According to mBJ, AlC₂CsS₆ [R3̄] has a calculated bandgap of 1.8 eV.

At the HISS level, SSc₄ [R3̄m] (pressure: 2 GPa) shows a calculated bandgap of 0.0 eV.